First-principles data

When a Zn atom (bonded to 4 O; to 5 O without the defect; 2.02 Å from the defect) at an O vacancy (charge +2; the missing O was bonded to 1 Ga and 2 Zn; nearest metals Zn at 2.0 Å, Zn at 2.7 Å, Ga at 2.7 Å, Zn at 2.8 Å and Zn at 3.0 Å) in amorphous Ga-Zn-O with Ga:Zn = 1:5 is calculated with r²SCAN (remark: not checked against measurements; a learned potential made the glass; includes a lasting rearrangement of the glass; without the cell's charged background, about 0.2 eV higher per unit of positive charge; with the core hole its sign may differ), the initial-state contribution to the Zn 1s binding energy shift from the average over Zn atoms in the defect-free film is 0.48 eV and the initial-state ΔBE(Zn 1s) vs. the same atom without the defect is 0.65 eV.